DFT results

- In3Ga3PAs5 [R3, no. 146], substitutional Cd on the In site (site 3 of 3), 1 of 12 replaced: PET-OMat-S (machine-learned potential) energy of substitution 0.53 eV
- KGaF4 [I-4m2], In substituting for Ga, 1 in 5: LDA (remark: doubtful: it includes the strain energy of another functional's geometry) energy of substitution 1.08 eV
- aluminium oxide [R3m, no. 160], substitutional Ge on the Al site (5-fold site), 1 of 14 replaced: PBEsol (remark: doubtful: it includes the strain energy of another functional's geometry) energy of substitution 6.49 eV
- GeSb2STe3 [R3m, no. 160], substitutional Au on the Ge site, 1 of 4 replaced: rVV10 energy of substitution 0.73 eV
- ordered W0.25Mo0.75N [P-6m2, no. 187], substitutional P on the N site (next to 3 Mo and 3 W), 1 of 16 replaced: PBEsol energy of substitution 2.18 eV
- CdH2O2, substitutional F on the O site in a sheet, 1 of 14 replaced: PBEsol energy of substitution 0.77 eV
- PbSn2O3 [P4/nmm, no. 129], substitutional Bi on the Sn site (site 2 of 2), 1 of 8 replaced: r²SCAN+rVV10 (remark: doubtful: it includes the strain energy of another functional's geometry) energy of substitution 1.49 eV
- LaNi2As2 [Cmme, no. 67], substitutional Co on the Ni site (4-fold site), 1 of 12 replaced: MACE-MPA-0 (machine-learned potential) energy of substitution 0.35 eV
- ordered Ga0.875Al0.125As [Pm, no. 6], substitutional Te on the As site (site 1 of 6), 1 of 16 replaced: MACE-MPA-0 (machine-learned potential) energy of substitution 0.14 eV
- ordered Ga0.4In0.6As [Cm, no. 8], substitutional Zn on the In site (site 3 of 3), 1 of 9 replaced: r2SCAN (remark: doubtful) energy of substitution 0.51 eV
- GaAlNP [R3m], Sn substituting for Ga, 1 in 7: PET-OMat-S (machine-learned potential) energy of substitution 0.73 eV
- MoSSe [P-6m2, no. 187], substitutional Cl on the Se site (site 1 of 2), 1 of 12 replaced: LDA (remark: doubtful: it includes the strain energy of another functional's geometry) energy of substitution 0.46 eV
- Ga5Al2As7 [Cm, no. 8], substitutional Zn on the Ga site (site 2 of 5), 1 of 15 replaced: PET-MAD-S 1.6+D3(BJ) (machine-learned potential) energy of substitution 0.56 eV
- LaRuSi [P4/nmm, no. 129], substitutional Cu on the Ru site, 1 of 8 replaced: PET-OMat-S (machine-learned potential) energy of substitution 1.36 eV
- chalcopyrite lithium indium ditelluride [I-42d, no. 122], substitutional Sn on the In site, 1 of 8 replaced: r2SCAN energy of substitution 1.33 eV
- ordered Sc0.5In0.5N [R-3m, no. 166], substitutional Mg on the In site, biaxially strained by -2% in the (0001) plane ({111} in cubic notation), substituted fraction 1/7: PBE (remark: doubtful: it includes the strain energy of another functional's geometry) energy of substitution -1.51 eV
- boron subphosphide [R-3m, no. 166], substitutional C on the B site (next to 5 B and 1 P), 1 of 24 replaced: PBE energy of substitution 2.93 eV
- W3GeSi5 [Fmm2, no. 42], substitutional As on the Si site (next to 3 Ge, 2 Si and 5 W), 1 of 15 replaced: PW91 (remark: doubtful: it includes the strain energy of another functional's geometry) energy of substitution 1.11 eV
- InAl2P2As [P3m1, no. 156], substitutional Si on the As site, 1 of 9 replaced: r²SCAN+D3(BJ)-ATM energy of substitution 2.38 eV
- InAl2P3 [P3m1, no. 156], substitutional Sn on the Al site (site 1 of 2), 1 of 8 replaced: PBE (remark: doubtful: it includes the strain energy of another functional's geometry) energy of substitution 1.90 eV
- ordered Ge0.5Si0.5O2 [C2, no. 5], substitutional Cl on the O site (site 5 of 5), 1 of 24 replaced: PBE (remark: doubtful) energy of substitution 5.10 eV
- ordered Ge0.8Si0.2 [I-4m2, no. 119], substitutional Mn on the Si site, 1 of 6 replaced: LDA (remark: doubtful: it includes the strain energy of another functional's geometry) energy of substitution 2.52 eV
- Pd3Ni4Ge4Si [Fmm2], Zn substituting for Pd (site 1 of 2), 1 in 6: PBEsol energy of substitution 0.79 eV
- InGaTe2 [R-3m], Zn substituting for In, 1 in 7: PBEsol energy of substitution 0.19 eV